{"compound": "neutral Kr atom interacting with a neutral Tl atom in vacuum", "system": "lowest electronic state found, relative to the separate atoms", "method": "scalar-relativistic ωB97M-V", "remark": "not checked against measurements", "pair interaction energy at an interatomic distance of 0.8 Å [eV]": 668.3, "pair interaction energy at an interatomic distance of 0.9 Å [eV]": 414.2, "pair interaction energy at an interatomic distance of 1 Å [eV]": 261.9}
{"compound": "neutral Nb atom interacting with a neutral Rh atom in vacuum", "system": "lowest electronic state found, relative to the separate atoms", "method": "scalar-relativistic LDA", "remark": "not checked against measurements", "pair interaction energy at an interatomic distance of 0.3 Å [eV]": 10873.6, "pair interaction energy at an interatomic distance of 0.35 Å [eV]": 7432.3, "pair interaction energy at an interatomic distance of 0.4 Å [eV]": 5211.1, "pair interaction energy at an interatomic distance of 0.45 Å [eV]": 3660.2, "pair interaction energy at an interatomic distance of 0.5 Å [eV]": 2653.5, "pair interaction energy at an interatomic distance of 0.6 Å [eV]": 1503.5}
{"compound": "Fe + Fe system (two neutral atoms in free space)", "system": "lowest electronic state found, relative to the separate atoms", "method": "scalar-relativistic Hartree-Fock", "remark": "not checked against measurements", "pair interaction energy at an interatomic distance of 0.6 Å [eV]": 564.1, "pair interaction energy at an interatomic distance of 0.7 Å [eV]": 307.1, "pair interaction energy at an interatomic distance of 0.8 Å [eV]": 178.8, "pair interaction energy at an interatomic distance of 0.9 Å [eV]": 108.3, "pair interaction energy at an interatomic distance of 1 Å [eV]": 67.40, "pair interaction energy at an interatomic distance of 1.1 Å [eV]": 44.23}
{"compound": "neutral C atom interacting with a neutral Xe atom in vacuum", "system": "lowest electronic state found, relative to the separate atoms", "method": "scalar-relativistic r²SCAN", "remark": "not checked against measurements", "pair interaction energy at an interatomic distance of 1.6 Å [eV]": 4.620, "pair interaction energy at an interatomic distance of 1.8 Å [eV]": 1.575, "pair interaction energy at an interatomic distance of 2 Å [eV]": 0.335, "pair interaction energy at an interatomic distance of 2.2 Å [eV]": -0.143, "pair interaction energy at an interatomic distance of 2.4 Å [eV]": -0.287}
{"compound": "neutral Y atom interacting with a neutral Ta atom in vacuum", "system": "lowest electronic state found, relative to the separate atoms", "method": "scalar-relativistic LDA", "remark": "not checked against measurements; lacks spin-orbit coupling, which matters here", "pair interaction energy at an interatomic distance of 1.1 Å [eV]": 135.2, "pair interaction energy at an interatomic distance of 1.2 Å [eV]": 85.05, "pair interaction energy at an interatomic distance of 1.3 Å [eV]": 53.45, "pair interaction energy at an interatomic distance of 1.4 Å [eV]": 32.44, "pair interaction energy at an interatomic distance of 1.5 Å [eV]": 18.76, "pair interaction energy at an interatomic distance of 1.6 Å [eV]": 9.973}
{"compound": "neutral P atom interacting with a neutral I atom in vacuum", "system": "lowest electronic state found, relative to the separate atoms", "method": "scalar-relativistic r²SCAN", "remark": "not checked against measurements", "pair interaction energy at an interatomic distance of 0.25 Å [eV]": 8372.7, "pair interaction energy at an interatomic distance of 0.3 Å [eV]": 5591.3, "pair interaction energy at an interatomic distance of 0.35 Å [eV]": 3836.3, "pair interaction energy at an interatomic distance of 0.4 Å [eV]": 2694.7, "pair interaction energy at an interatomic distance of 0.45 Å [eV]": 1955.1, "pair interaction energy at an interatomic distance of 0.5 Å [eV]": 1462.1}
{"compound": "neutral Sc atom interacting with a neutral Sr atom in vacuum", "system": "lowest electronic state found, relative to the separate atoms", "method": "scalar-relativistic PBE0", "remark": "not checked against measurements", "pair interaction energy at an interatomic distance of 2 Å [eV]": 3.583, "pair interaction energy at an interatomic distance of 2.2 Å [eV]": 1.970, "pair interaction energy at an interatomic distance of 2.4 Å [eV]": 1.172, "pair interaction energy at an interatomic distance of 2.6 Å [eV]": 0.538, "pair interaction energy at an interatomic distance of 2.8 Å [eV]": 0.127, "pair interaction energy at an interatomic distance of 3 Å [eV]": -0.071}
{"compound": "an isolated pair of neutral Cu and Pt atoms", "system": "lowest electronic state found, relative to the separate atoms", "method": "scalar-relativistic CCSD(T)", "remark": "not checked against measurements; lacks spin-orbit coupling, which matters here", "pair interaction energy at an interatomic distance of 2 Å [eV]": -1.546, "pair interaction energy at an interatomic distance of 2.2 Å [eV]": -2.332}
{"compound": "neutral Na atom interacting with a neutral Rh atom in vacuum", "system": "lowest electronic state found, relative to the separate atoms", "method": "scalar-relativistic PBE0", "remark": "not checked against measurements", "pair interaction energy at an interatomic distance of 0.2 Å [eV]": 9174.3, "pair interaction energy at an interatomic distance of 0.25 Å [eV]": 5637.5, "pair interaction energy at an interatomic distance of 0.3 Å [eV]": 3676.2, "pair interaction energy at an interatomic distance of 0.35 Å [eV]": 2532.0, "pair interaction energy at an interatomic distance of 0.4 Å [eV]": 1819.2, "pair interaction energy at an interatomic distance of 0.45 Å [eV]": 1326.4}
{"compound": "an isolated pair of neutral Ta and Re atoms", "system": "lowest electronic state found, relative to the separate atoms", "method": "scalar-relativistic LDA", "remark": "not checked against measurements; lacks spin-orbit coupling, which matters here", "pair interaction energy at an interatomic distance of 1.1 Å [eV]": 151.7, "pair interaction energy at an interatomic distance of 1.2 Å [eV]": 87.86, "pair interaction energy at an interatomic distance of 1.3 Å [eV]": 49.01, "pair interaction energy at an interatomic distance of 1.4 Å [eV]": 25.22, "pair interaction energy at an interatomic distance of 1.5 Å [eV]": 10.75, "pair interaction energy at an interatomic distance of 1.6 Å [eV]": 2.144}
{"compound": "an isolated pair of neutral Sn and I atoms", "system": "lowest electronic state found, relative to the separate atoms", "method": "scalar-relativistic ωB97M-V", "remark": "not checked against measurements", "pair interaction energy at an interatomic distance of 1.4 Å [eV]": 59.33, "pair interaction energy at an interatomic distance of 1.5 Å [eV]": 40.21, "pair interaction energy at an interatomic distance of 1.6 Å [eV]": 26.98, "pair interaction energy at an interatomic distance of 1.8 Å [eV]": 11.10, "pair interaction energy at an interatomic distance of 2 Å [eV]": 3.182, "pair interaction energy at an interatomic distance of 2.2 Å [eV]": -0.626}
{"compound": "neutral Pd atom interacting with a neutral Pt atom in vacuum", "system": "lowest electronic state found, relative to the separate atoms", "method": "scalar-relativistic Hartree-Fock", "remark": "not checked against measurements; lacks spin-orbit coupling, which matters here", "pair interaction energy at an interatomic distance of 1.1 Å [eV]": 167.2, "pair interaction energy at an interatomic distance of 1.2 Å [eV]": 107.1, "pair interaction energy at an interatomic distance of 1.3 Å [eV]": 69.05, "pair interaction energy at an interatomic distance of 1.4 Å [eV]": 45.06, "pair interaction energy at an interatomic distance of 1.5 Å [eV]": 29.28, "pair interaction energy at an interatomic distance of 1.6 Å [eV]": 18.73}
{"compound": "neutral Pt atom interacting with a neutral Pb atom in vacuum", "system": "lowest electronic state found, relative to the separate atoms", "method": "scalar-relativistic ωB97M-V", "remark": "not checked against measurements", "pair interaction energy at an interatomic distance of 0.45 Å [eV]": 8292.0, "pair interaction energy at an interatomic distance of 0.5 Å [eV]": 5769.3, "pair interaction energy at an interatomic distance of 0.6 Å [eV]": 3034.1, "pair interaction energy at an interatomic distance of 0.7 Å [eV]": 1714.8, "pair interaction energy at an interatomic distance of 0.8 Å [eV]": 1010.6, "pair interaction energy at an interatomic distance of 0.9 Å [eV]": 616.5}
{"compound": "Sn + Sn system (two neutral atoms in free space)", "system": "lowest electronic state found, relative to the separate atoms", "method": "scalar-relativistic ωB97M-V", "remark": "not checked against measurements", "pair interaction energy at an interatomic distance of 0.35 Å [eV]": 9283.8, "pair interaction energy at an interatomic distance of 0.4 Å [eV]": 6462.0, "pair interaction energy at an interatomic distance of 0.45 Å [eV]": 4700.0, "pair interaction energy at an interatomic distance of 0.5 Å [eV]": 3498.8, "pair interaction energy at an interatomic distance of 0.6 Å [eV]": 1990.3, "pair interaction energy at an interatomic distance of 0.7 Å [eV]": 1155.9}
{"compound": "neutral Cr atom interacting with a neutral Cu atom in vacuum", "system": "lowest electronic state found, relative to the separate atoms", "method": "scalar-relativistic MP2", "remark": "not checked against measurements; less sure, as one determinant describes the pair poorly", "pair interaction energy at an interatomic distance of 1 Å [eV]": 74.76, "pair interaction energy at an interatomic distance of 1.1 Å [eV]": 46.40, "pair interaction energy at an interatomic distance of 1.4 Å [eV]": 12.01, "pair interaction energy at an interatomic distance of 1.6 Å [eV]": 4.635}
{"compound": "neutral Ca atom interacting with a neutral W atom in vacuum", "system": "lowest electronic state found, relative to the separate atoms", "method": "scalar-relativistic MP2", "remark": "not checked against measurements; lacks spin-orbit coupling, which matters here", "pair interaction energy at an interatomic distance of 1.6 Å [eV]": 8.966, "pair interaction energy at an interatomic distance of 1.8 Å [eV]": 3.790, "pair interaction energy at an interatomic distance of 2.2 Å [eV]": 0.996, "pair interaction energy at an interatomic distance of 2.4 Å [eV]": -0.087, "pair interaction energy at an interatomic distance of 2.6 Å [eV]": -0.636}